DFT results

Calculations on [Rh(NH2OH)(H2O)5]³⁺ dissolved in water (octahedral, singlet, ligand bound by 1 amine N, protonated at O on N; ligand, in any protonation state: hydroxylamine) with ωB97M-V/SMD//B3LYP-D4 with no outer waters yield an intrinsic atomic orbital charge on Rh of 1.39 e, an intrinsic atomic orbital charge on the NH2OH ligand of 0.40 e, a mean intrinsic atomic orbital charge per water ligand of 0.24 e and an intrinsic atomic orbital charge on the most positive H of 0.457 e.

Calculations on [Rh(C3H4N2)(H2O)5]³⁺ dissolved in water (octahedral, singlet, ligand bound by 1 ring N, protonated at ring N; ligand, in any protonation state: pyrazole) with ωB97M-V/SMD//B3LYP-D4 with no outer waters yield an intrinsic atomic orbital charge on Rh of 1.40 e, an intrinsic atomic orbital charge on the pyrazole ligand of 0.36 e, a mean intrinsic atomic orbital charge per water ligand of 0.25 e and an intrinsic atomic orbital charge on the most positive H of 0.459 e.